- alpha-alumina, Zn on the Al site adjacent to interstitial Cu, in its lowest form at each charge: r2SCAN (remark: the supercell may bias an open shell's anisotropy; not checked against measurements) biaxial strain coefficient of the formation energy ((001) plane, tensile strain positive) in charge state +1, Fermi energy at the valence-band maximum -151 meV/%, lowest slope of formation energy vs. tensile strain among defect orientations, uniaxial stress along [100], charge +1, Fermi level at the valence band maximum -74 meV/%, max ∂E_form/∂ε for [100] uniaxial stress, tension positive, maximum taken over orientations, charge state q = +1, εF = VBM -25 meV/%